DFT results

Task: estimate the rev-vdW-DF2 result for the reaction Ni(CH₂CHCH₂)₂* → Ni(CH₂CHCH₂)(CH₂CHCH)* + H* on Ni-terminated δ-Ni₂Si(100) (axes b < a < c) precovered with 4.8 I per nm² (slab area 1.05 × 10⁻¹⁴ cm² per cell).
Answer: C–H distance in the transition state, breaking bond 1.88 angstrom, imaginary frequency of the transition state (magnitude, rigid slab) 519 cm⁻¹, Bader charge on the adsorbate in the transition state (net) -0.24 e and zero-point vibrational energy correction to the forward reaction barrier -0.16 eV

Q: What does ωB97M-V//ωB97X-D3(BJ) give for the gas-phase dissociation IrCp(vtms)⁻ (rearranged) → Ir(vtms)⁻ + Cp (vtms: vinyltrimethylsilane) (remark: not checked against measurements)?
A: The dissociation energy at 0 K is 4.40 eV.